First-principles data

According to r2SCAN ΔSCF on r2SCAN+rVV10 geometries, a surface Ti atom (bonded to 5 O and Cl; 2.7 Å below the adsorbate-free surface's top heavy atom) beside reacted F2 (split into 2 × F (on Ti)) on chlorinated rutile TiO2(110), with 2.6 terminal Cl and 2.6 bridging Cl per nm² (coverage 0.87 per nm²) (remark: its lab check passed, but had no case like this; the substrate's Ti line converged slowly; other products may be lower; less sure for a transition metal in a compound) has an initial-state contribution to the Ti 2p3/2 core-level shift relative to the substrate peak of -0.32 eV.